Simulation summary

crystal & symmetry & case & functional & remark & result \\
\hline
Nb3S4 & P63/m & Sn substituting for Nb, 1 in 12 & SG4 & doubtful: it includes the strain energy of another functional's geometry & energy of substitution 3.67 eV \\
HfTiGe & I4/mmm & - & MACE-MPA-0 (machine-learned potential) & - & formation enthalpy -0.69 eV per atom \\
L12 Ni$_{3}$Pt & Pm-3m, No. 221 & Ir-on-Ni substitution, 1/24 substitution & r²SCAN & - & lattice constant a 3.639 angstrom; average distance from the dopant site to its 12 nearest neighbors 2.596 angstrom; volumetric strain based on volume per atom 1.161 % \\
FeCoPd2As2 & P-4m2 & - & MACE-MPA-0 (machine-learned potential) & - & mean atomic volume 14.0 A^3/atom \\
Mn$_{3}$Pb$_{3}$P$_{2}$TeO$_{14}$ & P321, No. 150 & N-on-P substitution, 1/4 substitution & DD-r2SCANH & not the ground state & calculated largest energy gap near the Fermi level 4.806 eV; calculated E$_{gap}$ (HOMO-LUMO) 4.806 eV; total magnetic moment per cell 30 μB; largest single-site spin moment (m$_{max}$) 4.324 μB \\
Bi$_{3}$ScSe$_{6}$ & P2$_{1}$/m, No. 11 & - & DFT-LDA & - & electron effective mass m* 0.25 m_0 \\
Ta3Te2 & I4/mmm & - & rMS-RPBEl & - & D(E) averaged from about 0.2 eV below to about 0.2 eV above E$_{F}$ 0.485 states/eV per atom \\
Rh$_{2}$CaP$_{2}$ & I4/mmm, No. 139 & As-on-P substitution, 25% As-doped & OFR2 & - & D(E) averaged from about 0.4 eV below to about 0.4 eV above E$_{F}$ 0.570 states/eV per atom \\